Si0.5Ge0.5(100)-(2×1):H surface (initially one H per dimer atom) with HF added at a coverage of 3.3 nm⁻², recoil ejection of SiHF from the surface, 1.22 nm² cell, 0 K, one simulation of a 5.479 eV kick along the outward normal to the whole SiHF unit, which is anchored by 2 Si-Ge bonds and whose Si sits 3.13 Å below the top atom / r2SCAN molecular dynamics / normal translational energy of SiHF at t = 212.54 fs 0.17 eV / normal translational energy of SiHF at t = 275.54 fs 0.15 eV / normal translational energy of SiHF at t = 340.04 fs 0.14 eV